Simulation summary

With B3LYP-D4/C-PCM, we obtain for the first intermediate in the aqueous cleavage of the Si-Ge bond of SiH3-GeH3 (a cluster model of SiGe) by OH⁻ with N(CH3)4⁺ (3 further explicit waters, etchant at 1 mol/L, its parts already together, associative path; at this point: adduct) a Si-Ge distance (bond to the leaving group) of 2.783 Å, a Si-O distance (new bond) of 1.781 Å and an angle between the new bond and the bond to the leaving group of 175 degrees.

Calculations on the first transition state in the aqueous oxidation of the Si-Ge bond of SiF3-Ge(SiH3)3 (a cluster model of SiGe) by peracetic acid (3 further explicit waters, etchant at 1 mol/L, multistep oxidation; at this point: Si-O forms and H transfer) with B3LYP-D4/C-PCM yield a Si-Ge distance (bond to the leaving group) of 2.378 Å, a magnitude of the imaginary frequency of 379 cm-1, a Si-O distance (forming bond) of 2.114 Å and an angle between the forming bond and the bond to the leaving group of 89 degrees.

With ωB97X-D3(BJ), we obtain for gaseous Si(GeH3)(NMe2)3 (name: tris(dimethylamino)(germyl)silane) a Si-Ge distance of 2.376 Å, a Si-N distance (center to ligand) of 1.718 Å, a Ge-Si-N angle of 108 degrees and a N-Si-N angle of 111 degrees.